formula & space group & system & method & remark & result \\
\hline
Ni$_7$Ag intermetallic & Fm-3m, no. 225 & - & HSE12 & doubtful: the run may have ended in a false, metastable or unconverged electronic or spin state & net magnetic moment 0.66 μB/atom \\
Fe$_2$Pd$_3$Pt$_2$Ni intermetallic & Amm2, no. 38 & under uniaxial strain of -4.5% in the [010] direction, other dimensions fixed & SOGGA & - & net magnetic moment 0.94 μB/atom \\
AgCu2GaTe4 & Amm2 & - & PET-OMat-S (machine-learned potential) & - & volume 28.3 Å³/atom \\
scandium tungsten oxide (Sc$_6$WO$_{12}$) & R-3, no. 148 & (0001) biaxial strain, ε = -1.2% & r2SCAN+rVV10 & - & calculated band gap 3.72 eV \\
Ag$_3$In$_2$ intermetallic & P-3m1, no. 164 & - & PBEsol & - & volume 20.5 Å³/atom \\
titanium carbide (Ti$_3$C) & Cmcm, no. 63 & - & PBEsol & - & reflectance at 589 nm 50.07 %; refractive index at 589 nm 3.350; extinction coefficient at 589 nm 2.813; refractive index at 193 nm 1.426; extinction coefficient at 193 nm 2.056 \\
VPt$_2$Se$_3$Te$_3$ & P3m1, no. 156 & - & HSE06+D3(BJ) & doubtful: it includes the strain energy of another functional's geometry & formation energy -0.54 eV/atom \\
WIr$_4$Ag$_3$ intermetallic & I4/mmm, no. 139 & - & PET-OMat-S (machine-learned potential) & - & shear modulus (Hill average) 80.13 GPa; Young's modulus (Hill average) 211.7 GPa; elastic constant C11 291.1 GPa; elastic constant C12 159.1 GPa; elastic constant C13 155.4 GPa; elastic constant C33 254.3 GPa \\
platinum tantalum niobium telluride (PtTaNbTe$_6$) & Cm, no. 8 & (001) biaxial strain, ε = +3% & r2SCAN+rVV10 & - & volume 28.8 Å³/atom \\
hexagonal CsNiF3 & P63/mmc & no spin & SCAN0 & doubtful: it includes the strain energy of another functional's geometry & energy relative to the ferromagnetic start 4355 meV per Ni atom \\
ordered Mg$_{0.25}$Hg$_{0.75}$Se & Pc, no. 7 & +2% uniaxial strain parallel to [001] & r²SCAN & - & volume 28.9 Å³/atom \\
strontium hafnium sulfide (Sr$_3$Hf$_2$S$_7$) & I4/mmm, no. 139 & - & r2SCANh & - & calculated band gap 1.38 eV \\